DFT results

## dissociation of CHC* into C2* and H* on N-terminated ε-TaN(101̄1)
r2SCAN+rVV10//rev-vdW-DF2 results
remark: the same calculation in rev-vdW-DF2 missed its lab check
activation barrier from the adsorbed reactant: 0.95 eV

## *SiHN(C(CH₃)(NCH(CH₃)₂))(CH(CH₃)₂) → *iPr-amd + *SiH step on copper (111), iPr-amd: N,N'-diisopropylacetamidinate
r2SCAN+rVV10//rev-vdW-DF2 results
remark: the same calculation in rev-vdW-DF2 missed its lab check
activation barrier from the adsorbed reactant: 0.52 eV

## elementary step CH₂CN* + * → CHCN* + H* on Mo(110)
optB88-vdW//rev-vdW-DF2 results
remark: the same calculation in rev-vdW-DF2 missed its lab check
activation barrier from the adsorbed reactant: 0.81 eV

## the reaction Zn(C2H5)F* → Zn(C2H5)* + F* on Ru(0001)
r2SCAN+rVV10//rev-vdW-DF2 results
remark: the same calculation in rev-vdW-DF2 missed its lab check
activation barrier from the adsorbed reactant: 0.15 eV
energy of the transition state relative to the gas-phase reactant: -1.71 eV

## CHCCHCC* → CCCHCC* + H* on Al/Rh-terminated RhAl(110)
optB88-vdW//rev-vdW-DF2 results
remark: the same calculation in rev-vdW-DF2 missed its lab check
activation barrier from the adsorbed reactant: 1.01 eV

## elementary step CH₂OH* → CH₂* + OH* on CoAl(110) with mixed Al/Co termination
r2SCAN+rVV10//rev-vdW-DF2 results
remark: the same calculation in rev-vdW-DF2 missed its lab check; the slab's lower magnetic state isn't used
activation barrier from the adsorbed reactant: 0.13 eV

## the reaction TiNF* → TiN* + F* on N/Ti-terminated TiN(100)
optB88-vdW//rev-vdW-DF2 results
remark: the same calculation in rev-vdW-DF2 missed its lab check
activation barrier from the adsorbed reactant: 1.72 eV

## elementary step SiHCl₃* + * → SiHCl₂* + Cl* on Rh(211)
RPBE//rev-vdW-DF2 results
remark: it probably has a faster way to split; the saddle is mainly another motion than the bond's breaking; further bonds break past the saddle; the reactant is unbound in this method, so this means little
activation barrier from the adsorbed reactant: 0.27 eV

## dissociation of adsorbed SiCl₂I into adsorbed SiCl₂ and I on Mo/Si-terminated tetragonal MoSi₂(110)
optB88-vdW//rev-vdW-DF2 results
remark: the same calculation in rev-vdW-DF2 missed its lab check; the top lies below the separated reactants or products
activation barrier from the adsorbed reactant: 0.02 eV

## the reaction AlHBr* → AlH* + Br* on Al/Sc-terminated Al3Sc(111)
optB88-vdW//rev-vdW-DF2 results
remark: the same calculation in rev-vdW-DF2 missed its lab check
activation barrier from the adsorbed reactant: 0.21 eV

## the reaction B2* → 2 B* on Ni/Si-terminated NiSi(111)
rev-vdW-DF2 results
remark: this method missed its lab check; the saddle has no imaginary mode on a rigid slab; the barrier may be too low, as DFT didn't follow the whole path
activation barrier from the adsorbed reactant: 0.49 eV

## elementary step *BO → *B + *O on Ir(111)
RPBE//rev-vdW-DF2 results
activation barrier from the adsorbed reactant: 2.49 eV

## reaction BC* → B* + C* on Si-terminated MnP-type RhSi(011) (axes b < a < c)
r2SCAN+rVV10//rev-vdW-DF2 results
remark: the same calculation in rev-vdW-DF2 missed its lab check; only an estimate, as no saddle converged
activation barrier from the adsorbed reactant: 2.16 eV

## Cl-elimination step SiCl₂N(C(CH₃)(NCH₃))(CH₃)(ad) → SiClN(C(CH₃)(NCH₃))(CH₃)(ad) + Cl(ad) on the Co/Si termination of CoSi(100)
rev-vdW-DF2 results
remark: this method missed its lab check
activation barrier from the adsorbed reactant: 0.71 eV

## AlCl₄* → AlCl₃* + Cl* on Al/Ni-terminated NiAl(110)
r2SCAN+rVV10//rev-vdW-DF2 results
remark: the same calculation in rev-vdW-DF2 missed its lab check
activation barrier from the adsorbed reactant: 0.65 eV

## CH₃CHCH₂* → CH₃CHCH* + H* on the Si-terminated NbSi₂(101̄2) surface
optB88-vdW//rev-vdW-DF2 results
remark: the same calculation in rev-vdW-DF2 missed its lab check
activation barrier from the adsorbed reactant: 0.85 eV
energy of the transition state relative to the gas-phase reactant: -0.19 eV

## reaction Ni(iPr-amd)* → Ni(CH3CH(CH3)NC(CH2)NCH(CH3)CH3)* + H* on Si-terminated NiSi2(111), iPr-amd: N,N'-diisopropylacetamidinate
optB88-vdW//rev-vdW-DF2 results
remark: the same calculation in rev-vdW-DF2 missed its lab check; the barrier may be too low, as DFT didn't follow the whole path
activation barrier from the adsorbed reactant: 1.48 eV

## CH₂C_ad → CH₂_ad + C_ad step on the Si-terminated PtSi(011) slab (bulk cell with b < a < c)
r2SCAN+rVV10//rev-vdW-DF2 results
remark: the same calculation in rev-vdW-DF2 missed its lab check; the surface itself rearranges
activation barrier from the adsorbed reactant: 2.33 eV

## CH₃OH* ⟶ CH₃* + OH* dissociation on the mixed Ru/Si-terminated (110) facet of RuSi (CsCl type)
optB88-vdW//rev-vdW-DF2 results
remark: the same calculation in rev-vdW-DF2 missed its lab check
activation barrier from the adsorbed reactant: 1.30 eV
energy of the transition state relative to the gas-phase reactant: 0.69 eV

## the reaction CH3NH* → CH3* + NH* on Mo/N-terminated β-Mo2N(001)
rev-vdW-DF2 results
remark: this method missed its lab check
activation barrier from the adsorbed reactant: 1.54 eV

## CH₃C(CH₂)CH₂* → CH₃C(CH)CH₂* + H* on Al/Ir-terminated IrAl(110)
optB88-vdW//rev-vdW-DF2 results
remark: the same calculation in rev-vdW-DF2 missed its lab check
activation barrier from the adsorbed reactant: 0.76 eV

## dissociation of adsorbed CH₂ into adsorbed CH and H on Si/Ti-terminated C54 TiSi₂(131) (a < b < c setting)
RPBE//rev-vdW-DF2 results
activation barrier from the adsorbed reactant: 0.82 eV

## the reaction Ni(CH2CHCH2)* → Ni(CH2CHCH)* + H* on Ni-terminated δ-Ni2Si(100) (axes b < a < c)
optB88-vdW//rev-vdW-DF2 results
remark: the same calculation in rev-vdW-DF2 missed its lab check
activation barrier from the adsorbed reactant: 0.85 eV

## decomposition of surface-bound CHCHC to surface-bound CHC and CH on silicon-terminated TaSi₂(101̄2)
RPBE//rev-vdW-DF2 results
remark: the surface itself rearranges; a much lower path may exist
activation barrier from the adsorbed reactant: 1.83 eV

## the reaction SiCl3F* → SiCl3* + F* on Si-terminated CoSi2(111)
r2SCAN+rVV10//rev-vdW-DF2 results
remark: the same calculation in rev-vdW-DF2 missed its lab check
activation barrier from the adsorbed reactant: 1.35 eV
energy of the transition state relative to the gas-phase reactant: 0.94 eV